Calculated properties

crystal	symmetry	case	functional	remark	result
cubic Cl6 Cs2 In1 Li1	Fm$\bar{3}$m	lattice fixed to that of Cs$_2$LiFeCl$_6$	HSE06 hybrid DFT	-	calculated lowest direct bandgap 4.399 eV
tetragonal Pd5 Sb1 Sc1	P4/mmm	-	PET-MAD-S 1.6 (machine-learned potential)	-	lowest zone-centre optic mode frequency (negative when imaginary) 91.20 cm-1
tetragonal C1 Cl1 N1	I4mm	-	vdW-DF3-opt1	-	conduction-band effective mass 1.21 mₑ
trigonal Ba1 Eu1 Ir1 Zn6	P3m1	-	DFT (PBEsol)	-	calculated band gap 0.0 eV
trigonal ordered Sn$_{0.2}$Si$_{0.8}$C	P3m1	-	DFT (PBEsol)	-	bulk modulus B 198 GPa
trigonal ordered Sc$_{4.5}$In$_{1.5}$N	P$\bar{3}$m1	-	HSE06 hybrid DFT	-	volume 19 Å3/atom
monoclinic I5 Tl1 Zn2	C2	-	r2SCAN meta-GGA	doubtful	hole effective mass m$_h$* harmonically averaged over directions 1.082 mₑ
tetragonal Co3 Fe1 Mn1 Pd3	P4mm	-	MACE-MPA-0 (machine-learned potential)	-	formation energy from the elements 0.0 eV/atom
monoclinic Ge7 Pb3 Sn6	Pm	at 2 GPa	r2SCAN meta-GGA	-	mean density of states in a window of roughly ±0.4 eV centred on E$_F$ 0.175 states/eV per atom
monoclinic Mg2 N3 Ta1	C2/c	[010] axis strained uniaxially by -1.5%	DFT (PBEsol)	-	hole effective mass m$_h$* harmonically averaged over directions 0.589 mₑ; strain-induced change in total energy 0.886 meV/atom; uniaxial stress (+ tensile, − compressive) -1.440 GPa
tetragonal Ni1 Pt2 Ta1	I4/mmm	-	EAM (force field)	doubtful: it relaxed to a cell whose proportions differ from the given one's by over 8%	volume 14 Å3/atom
monoclinic F1 P1 S3	Pc	-	PET-MAD-S 1.6+D3(BJ) (machine-learned potential)	-	volume 23 Å3/atom
CoCu	Pmma	at 20 GPa	PET-OMat-S (machine-learned potential)	-	bulk modulus B 260 GPa
tetragonal ordered GaTe$_{0.5}$S$_{0.5}$	P4/mmm	-	r2SCAN meta-GGA	-	volume 22 Å3/atom
cubic Co2 Mg1 Nb1	Fm$\bar{3}$m	-	DFT (PBEsol)	-	magnetic moment 0.2 μ_B/atom
VWB4	Pmma	-	MACE-MPA-0 (machine-learned potential)	-	bulk modulus B 298 GPa
tetragonal Br1 Ca2 Ni1 O3	P4/nmm	-	r2SCAN+D3(BJ)	-	volume 15 Å3/atom
orthorhombic ordered Sr$_{0.5}$Ca$_{0.5}$Y$_2$O$_4$	Amm2	-	r2SCAN meta-GGA	-	formation energy from the elements -3.7 eV/atom
BaCuSn3	I4mm	on the lattice of BaPdSn3	r2SCAN meta-GGA	-	mean NN distance 2.885 Å; average of the 5 shortest interatomic distances from the Cu site 2.711 Å
Pb3C	Cmme	-	r2SCAN meta-GGA	-	volume 26 Å3/atom
Ge5Se7	C2/m	+3% uniaxial strain along [100]	WC	-	mean density of states in a window of roughly ±0.4 eV centred on E$_F$ 0.302 states/eV per atom
Fe2PdAlC	P4/mmm	-	HSE06 hybrid DFT	-	mean density of states in a window of roughly ±0.2 eV centred on E$_F$ 0.273 states/eV per atom; electron spin polarization in an energy window around E$_F$ -54.04 %; maximum spin magnetic moment on a single atom 2.718 μB
trigonal Cu2 Se2 Sr1	P$\bar{3}$m1	-	WC	-	calculated band gap 0.4 eV
cubic K3 Mo1 Se4	I$\bar{4}$3m	lattice fixed to that of K$_3$MoS$_4$	DFT (PBEsol)	-	magnetic moment 0.1 μ_B/atom
half-Heusler TiNiPb	F$\bar{4}$3m	-	DFT-LDA	-	polycrystalline Poisson's ratio ν (Hill average) 0.303; isotropic aggregate V$_P$ 4.849 km s⁻¹; transverse acoustic velocity v$_T$ in polycrystalline form 2.577 km s⁻¹; θ$_D$^el 331.4 K
Cr3Si-type Nb$_3$Al	-	at 3 GPa	r2SCAN+SOC	-	mean density of states in a window of roughly ±0.2 eV centred on E$_F$ 1.448 states/eV per atom
Mg5Y	C2/m	-	BEEF-vdW	-	formation energy from the elements 0.0 eV/atom
rhombohedral Ag1 As1 I6 Li2	R$\bar{3}$	-	B3PW91	-	calculated band gap 2.8 eV
Nb4Ge2BC	P312	-	OFR2	-	mean density of states in a window of roughly ±0.4 eV centred on E$_F$ 0.420 states/eV per atom
tetragonal Ni1 O6 S1 Sr2	I4/m	-	DFT (PBEsol)	-	volume 11 Å3/atom
tetragonal Ag6 In1 V1	P4/mmm	-	r2SCAN meta-GGA	not the ground state	mean density of states in a window of roughly ±0.2 eV centred on E$_F$ 0.393 states/eV per atom; electron spin polarization in an energy window around E$_F$ 15.94 %; Hill-averaged shear modulus G$_H$ 25.90 GPa; Young's modulus (Voigt–Reuss–Hill average) 71.32 GPa; stiffness matrix element C11 116.5 GPa; stiffness matrix element C12 83.41 GPa
rhombohedral Ag2 Al1 Sc4 Zn1	R$\bar{3}$m	-	r2SCAN meta-GGA	-	formation energy from the elements -0.4 eV/atom